Simulation summary

Formula  Space group  Method  Result
TaCs₂Br₂Cl₂I₂  Fmmm, No. 69  r²SCAN  average distance between each Br atom and its closest neighbour 2.593 Å
CeCs₂IBr₅  Cm, No. 8  r²SCAN  average distance between each Br atom and its closest neighbour 2.784 Å; average distance between each I atom and its closest neighbour 3.029 Å